hexagonal In1 Pt5 (space group P-62m) was studied in DFT-HSE06, where its density of states within about 0.4 eV of the Fermi level equals 0.753 states/eV per atom.
The point defect O(i)⁰ in orthorhombic Hf1 Ir1 Nb2 O8 (space group Cmmm) (24-atom supercell, referenced to the pure elements) was studied in BLYP (remark: doubtful: it includes the strain energy of another functional's geometry), where its defect formation energy equals 0.30 eV.
tetragonal Cu2 Mg1 Se4 Si1 (space group I-42m) was studied in DFT-r2SCAN, where its energy of formation equals -0.65 eV per atom.
Within DFT-PBEsol, the (001) face of monoclinic C1 Mg2 Y6 (space group C2/m) (17.1 Å slab) is found to have a mean distance to the nearest neighbour of 2.592 Å, a distance between the film's outermost nuclei of 14.58 Å and a shortest distance between two atoms of 2.381 Å.
PdCuTe4 (space group P2/m) was studied in DFT-r2SCAN, where its lattice constant a equals 5.302 Å, its lattice constant b equals 3.999 Å and its lattice constant c equals 7.147 Å.
The point defect Co(V) in tetragonal zircon bismuth vanadate (space group I4_1/amd) (1 in every 6 substituted) was studied in DFT-r2SCAN, where its lattice constant a equals 7.268 Å, its lattice constant c equals 6.456 Å, its mean distance from the doped site to its 4 nearest neighbours equals 1.746 Å and its change in volume per atom equals -0.732 %.
Within DFT-r2SCAN, the point defect Ga(Ag)⁰ in tetragonal Ag1 Ga6 Sn1 (space group P4/mmm) (32-atom supercell, referenced to the pure elements) (remark: doubtful) is found to have a defect formation energy of -0.09 eV.
VOBr2I (space group C2/m) was studied in rev-vdW-DF2, where its volume equals 24.5 Å³ per atom.
Within r2SCAN+rVV10, hexagonal ordered SnW0.5Mo0.5S4 (space group P-6m2) is found to have a lattice constant a of 3.374 Å and a lattice constant c of 24.59 Å.
The (110) face of tetragonal Pt3 Rh5 (space group P4/mmm) (7.7 Å slab) was studied in DFT-r2SCAN, where its work function equals 5.35 eV.
Within DFT-PBEsol, L12 Pt3Al is found to have a volume of 14.5 Å³ per atom.
Within DFT-HSE06, the point defect Pb(Pd) (11-fold site) in Fe2P-type Pd2Ge (Pb doping level: 8.33%) is found to have a density of states within about 0.4 eV of the Fermi level of 0.260 states/eV per atom.
monoclinic ordered Cd0.2Hg0.2Mg0.3Zn0.3Se (space group Pm) was studied in DFT-PBEsol, where its volume equals 26.0 Å³ per atom.
The point defect Si(As) in hexagonal As1 Au1 La1 (space group P6_3/mmc) (1 in every 8 substituted) was studied in DFT-PBEsol, where its substitution energy equals 0.08 eV.
Within HSE06+D3(BJ), Nb substituting for Zr in ZrSnSe4 (space group Pmn21) (1 in 4) is found to have a substitution energy of 1.84 eV.
tetragonal Ge1 Pr1 Ti1 (space group P4/nmm) was studied in TASK, where its net moment equals 1.65 μB per atom.
The point defect Cu(i)⁰ in orthorhombic O1 S1 Y1 (space group Cmce) (calculated in a cell of 36 atoms) was studied in r2SCAN+D3(BJ)-ATM (remark: doubtful), where its net spin moment of the cell equals 0.333 μB and its largest spin moment on one atom equals 0.093 μB.
orthorhombic ordered Ba0.25Sr0.75S (space group Cmmm) was studied in DFT-HSE06, where its computed widest gap near the Fermi level equals 3.330 eV and its computed gap between filled and empty levels equals 3.330 eV.
Within DFT-r2SCAN, monoclinic Cl1 F2 Ge1 Rb1 (space group P2_1/m) is found to have an energy of formation of -2.26 eV per atom.
Within DFT (LDA), a neutral Al-on-Mo antisite (next to 9 Al and 3 Pt) in Mo2PtAl9 (space group R3) (48-atom cell) (remark: doubtful: the average over energy may be far from the value at the Fermi level itself, and can even change the other way) is found to have a density of states within about 0.4 eV of the Fermi level of 0.336 states/eV per atom.
The (10-10) face of trigonal Al1 Pd3 Sc2 (space group P-3m1) (11.7 Å slab) was studied in DFT-r2SCAN, where its work function equals 3.82 eV.
The (100) face of tetragonal Fe2 Ni1 Pd1 (space group I4/mmm) (5.4 Å slab) was studied in DFT-r2SCAN, where its work function equals 4.56 eV.
Within PBEsol+SOC, the (100) surface of CaMnAsH (space group P4/nmm) (3.8 Å film) is found to have a net moment of 0.84 μB per atom.
The point defect Sn(i)⁰ in trigonal Pt2 S8 Sn1 Ti1 (space group P3m1) (calculated in a cell of 36 atoms) was studied in PBEsol0 (remark: doubtful: the k-mesh, or the interpolation on it, may be too coarse), where its net spin moment of the cell equals 0.500 μB.
Within HSE12s, the (101) face of tetragonal Ge3 Nb4 Ti1 (space group I4/mcm) (11.2 Å slab) is found to have a computed band gap of 0.00 eV.
Within rVV10, a sheet of ReSeTe (space group P-1) (1 layer) (remark: doubtful) is found to have a mean electron mass of 2.60 electron masses.
The (100) face of tetragonal ordered Hf2Ge0.5Si0.5 (space group I422) (6.5 Å slab) was studied in DFT-PBEsol, where its work function equals 3.09 eV.
Within vdW-DF, a two-dimensional (2D) nanosheet of monoclinic S5 Se1 Sn2 V1 (space group Cm) (thickness 1 layer) is found to have a computed band gap of 0.00 eV.
Within TM, the point defect N(i)⁰ in tetragonal Al6 Co1 Ru5 (space group P4/mmm) (24-atom supercell, referenced to the pure elements) (remark: doubtful: it includes the strain energy of another functional's geometry) is found to have a defect formation energy of 0.51 eV.
Within DFT-HSE06, the (100) surface of SrAg2Te2 (space group I4/mmm) (4.2 Å film) is found to have an ionization potential of 4.17 eV.
Within DFT-r2SCAN, the point defect Si(Sc)⁰ in tetragonal Mn1 Ru1 Sc1 Si2 (space group I-4m2) (calculated in a cell of 25 atoms) is found to have a density of states within about 0.4 eV of the Fermi level of 0.400 states/eV per atom, a spin polarisation near the Fermi level of 8.75 %, a net spin moment of the cell of 14.62 μB and a largest spin moment on one atom of 3.036 μB.
Within BLYP, Ba4ZnCd3O4S4 (space group Cm) is found to have a mean electron mass of 0.26 electron masses.